[r2SCAN] Y2CoIrB2N2 [P-4m2]: avg. Bader charge (Y) = 1.96 e, avg. Bader charge (Co) = -0.01 e, avg. Bader charge (Ir) = -0.99 e, avg. Bader charge (B) = 0.64 e, avg. Bader charge (N) = -2.10 e
[r2SCAN with spin–orbit coupling] Cs2CuScBr6 [Fm-3m]: valence-band spin splitting Δv = 0.00 meV, k-linear spin-splitting coefficient of the valence band = 0.00 eV Å, SOC-induced conduction-band spin splitting = 0.00 meV, coefficient α of the linear-in-k spin splitting in the conduction band = 0.00 eV Å
[HSE06] half-Heusler ScAuPb: computed minimum direct band gap = 0.54 eV, computed band gap including spin-orbit coupling = 0.07 eV, computed SOC-corrected minimum direct gap = 0.43 eV
[r2SCAN+rVV10] RbLaTe4 [P4/nbm]: ΔEf = -1.20 eV per atom
[r2SCAN+rVV10] MgTe2 [Pnnm]: DOS effective mass md* of the conduction band = 1.6 m_e, effective DOS Nc (T = 300 K) = 5.1e+19 cm^-3, ΔE to next CB = 0.04 eV, hole mass = 0.52 m_e, m*_DOS,h = 1.2 m_e, 300 K effective density of valence-band states NV = 3.2e+19 cm^-3
[r2SCAN] CaSnS2 [P21/c]: ΔEf = -1.43 eV per atom
[r2SCAN] HfNiRhPt [Pmmm]: total magnetic moment per atom = 0.16 μB/atom
[r2SCAN] RbErO2 [R-3m]: shear modulus = 55.6 GPa, elastic modulus (E) = 139 GPa, Poisson's ratio = 0.25, density = 7.12 g/cm³, incompressibility K = 92.3 GPa, universal anisotropy = 0.82